Calculated properties

SevenNet-l3i5 (machine-learned potential) run on NbSb2O6 (space group Pbca, no. 61) finished: formation energy per atom = -1.7 eV atom⁻¹
PET-OMat-S (machine-learned potential) run on Ru3Cu2NiAl6 (space group Cmmm, no. 65) finished: formation energy per atom = -0.6 eV atom⁻¹
PBE run on Hg5S4Se (space group R3m) finished: formation energy per atom = -0.1 eV atom⁻¹
r2SCAN+rVV10 run on Pt2Co2SiTi3 (space group Pm, no. 6) (remark: doubtful: it includes the strain energy of another functional's geometry) finished: formation energy per atom = -0.6 eV atom⁻¹
r2SCAN run on BaGe (space group P6_3/mmc, no. 194), starting from the wurtzite structure finished: formation energy per atom = 0.2 eV atom⁻¹
LDA run on Li4AgCl5 (space group R-3m, no. 166) finished: formation energy per atom = -1.8 eV atom⁻¹
PBE run on TaSiC2 (space group P3m1, no. 156) finished: formation energy per atom = 0.0 eV atom⁻¹
MACE-MPA-0 (machine-learned potential) run on Mg2HfTiO6 (space group P4/mmm, no. 123) finished: formation energy per atom = -2.7 eV atom⁻¹
PBE+U run on NaAgCoO2 (space group C2/m, no. 12) finished: formation energy per atom = -1.1 eV atom⁻¹
PBEsol run on NbNF (space group Pmn2_1, no. 31) finished: formation energy per atom = -1.7 eV atom⁻¹
PBE run on Tb2CoGe2 (space group C2/m, no. 12) finished: formation energy per atom = -0.7 eV atom⁻¹
PBE run on cubic PbTiO3 finished: formation energy per atom = -2.3 eV atom⁻¹; vs observed: PbTiO3 (distorted CaTiO3 type, P4mm): formation enthalpy = -286.5 kcal/mol (298 K)
PBEsol run on Pb2SeTe (space group P3m1, no. 156) finished: formation energy per atom = -0.3 eV atom⁻¹
LDA run on AlBN2 (space group C2/m, no. 12) finished: formation energy per atom = -1.1 eV atom⁻¹
optB86b-vdW run on SiPd (space group P6_3/mmc, no. 194) finished: formation energy per atom = -0.4 eV atom⁻¹; vs observed: SiPd (Pnma): formation enthalpy = -54 kJ/mol
PET-OMat-S (machine-learned potential) run on In2Ga2P3As (space group Pm, no. 6) finished: formation energy per atom = -0.3 eV atom⁻¹